First-principles data

BiF3 (bismuth fluoride) (space group Cmcm, #63)
functional: r2SCAN+D3(BJ)
minimum optical phonon frequency ω_min at the Γ point (imaginary modes negative): 33.66 cm-1

Nb5CN4 (space group P-6m2, #187)
functional: DFT-PBEsol
minimum optical phonon frequency ω_min at the Γ point (imaginary modes negative): 110.6 cm-1
phonon-induced electrical resistivity parallel to the basal plane at 300 K: 16.10 micro-ohm cm
e-ph resistivity at 300 K (I ∥ c): 47.29 micro-ohm cm
electron-phonon coupling parameter: 0.194
conduction-electron mean free path at 300 K: 10.86 nm

ZnMoF6 (zinc molybdenum fluoride) (space group R-3, #148)
functional: HISS
minimum optical phonon frequency ω_min at the Γ point (imaginary modes negative): -54.36 cm-1

GeSn4C (space group Cm, #8), under 1.5 GPa pressure
functional: DFT (r2SCAN)
minimum optical phonon frequency ω_min at the Γ point (imaginary modes negative): 35.56 cm-1

HfTaNbC3 (hafnium tantalum niobium carbide) (space group Imm2, #44)
functional: DFT-PBEsol
minimum optical phonon frequency ω_min at the Γ point (imaginary modes negative): 141.7 cm-1

LaRh2Si2N (space group I4/mmm, #139), (100) biaxial strain, ε = +3%
functional: hybrid DFT (HSE06)
minimum optical phonon frequency ω_min at the Γ point (imaginary modes negative): 97.30 cm-1

Ta8AlGaGe2 (tantalum aluminum gallium germanide) (space group P422, #89), (001) biaxial strain, ε = -2.4%
functional: PET-OMAD-S (machine-learned potential)
minimum optical phonon frequency ω_min at the Γ point (imaginary modes negative): 86.61 cm-1

ordered Hg0.25Cd0.75Te (space group Pmm2, #25)
functional: DFT-PBEsol
minimum optical phonon frequency ω_min at the Γ point (imaginary modes negative): 23.58 cm-1
lattice thermal conductivity at 300 K, averaged over x, y and z: 2.164 W/mK
directionally averaged lattice thermal conductivity at 300 K without isotope scattering: 2.178 W/mK

NaCN (space group Pnma, #62)
functional: hybrid DFT (HSE06)
remark: doubtful: two programs disagree under PBEsol
minimum optical phonon frequency ω_min at the Γ point (imaginary modes negative): 34.11 cm-1

ordered Rb0.75Na0.25I2 (space group Cm, #8)
functional: DFT-PBEsol
minimum optical phonon frequency ω_min at the Γ point (imaginary modes negative): 18.12 cm-1
orientationally averaged electronic relative permittivity εr,∞: 6.029
long-wavelength refractive index n∞ averaged over polarisation directions: 2.455

CdAl4P4Te (space group R3m, #160), +2% uniaxial deformation along [11-20], cell otherwise fixed
functional: DFT-PBEsol
minimum optical phonon frequency ω_min at the Γ point (imaginary modes negative): 30.04 cm-1

ZrCr2Mn (space group F-43m), on the lattice of TiCr2Mn
functional: BEEF-vdW
minimum optical phonon frequency ω_min at the Γ point (imaginary modes negative): 281.3 cm-1